Computed values

Within DFT-r2SCAN, YSbS3 in P21/m is found to have a mean bond length at the Sb site for 3-fold coordination of 2.544 angstrom.